DFT results

- CoAl4B2O10 [No. 14]: r2SCAN+U E_VBM − E_VBM(opposite spin) 0.27 eV, onset of opposite-spin states above the bottom of the conduction band 2.40 eV
- C10H13ClN3O3P [No. 2]: r2SCAN+rVV10 electron band mass 9.10 m_0
- Cu2MnS3 [No. 43]: r²SCAN free-carrier plasma frequency 3.68 eV, Fermi velocity vF (rms) 4.55 ×10⁵ m/s, ρ0 × λ 17.5 ×10⁻¹⁶ Ω m², ωp,min 3.59 eV, maximum plasma frequency 3.75 eV, ρλ along the most favorable axis 17.2 ×10⁻¹⁶ Ω m²
- NbMoGe [No. 62]: r²SCAN Ge 4p orbital occupancy per atom 2.8, occupied Ge 4p band centre relative to EF -4.11 eV
- Sc2Ni17 [No. 166]: r²SCAN magnetic moment 0.46 μB/atom
- CsScP2S7 [No. 5]: r2SCAN+rVV10 energy above the ground-state hull 0.0 meV/atom, atomisation energy per atom 4.07 eV atom⁻¹, D_calc 2.74 g/cm³
- C14H12CdN4O2S2 [P-1]: r2SCAN+rVV10 N 2p orbital occupancy per atom 3.7, nitrogen 2p band centre (filled states only, valence band top at zero) -3.63 eV, H 1s orbital occupancy per atom 0.7, hydrogen 1s band centre (filled states only, valence band top at zero) -6.02 eV, S 3p orbital occupancy per atom 4.4, sulfur 3p band centre (filled states only, valence band top at zero) -1.96 eV
- Ba2SiO2S2 [P21/m]: r²SCAN C44 18.6 GPa, C55 23.8 GPa, C66 22.3 GPa, C15 -5.0 GPa, C25 3.1 GPa, C35 6.4 GPa